Computed values

Q: What does LAK on r2SCAN geometries give for a Ga atom (bonded to 4 O; to 5 O without the defect; 3.76 Å from the defect) at an O vacancy holding two H (charge 0; as two H on metals; the missing O was bonded to 3 Ga; nearest metals Ga at 1.7 Å, Ga at 1.9 Å, Ga at 2.0 Å, Ga at 3.2 Å and Zn at 3.2 Å) in amorphous Ga-Zn-O with Ga:Zn = 5:1 (remark: such values missed their lab check; a learned potential made the glass; includes a lasting rearrangement of the glass)?
A: The quadrupole coupling C_Q of ⁷¹Ga is 13.3 MHz.

Task: estimate the r2SCAN on r2SCAN+rVV10 geometries result for hexagonal 2H-MoS2 (P63/mmc) with S sites 2.08% occupied by O (7.7×10²⁰ dopants/cm³) (bulk layered compound, periodic impurities in the neutral charge state, lattice vectors from r2SCAN+rVV10 before doping, SOC off) (remark: not checked against measurements).
Answer: energy of the conduction valley at K relative to the band edge (undoped host) 0.065 eV and change on doping in the energy of the conduction valley at K relative to the band edge -0.076 eV